{"compound": "bixbyite Sc2O3", "system": "F_i", "method": "HSE06", "nearest-neighbour F–Sc distance, charge state -1 [Å]": 2.16}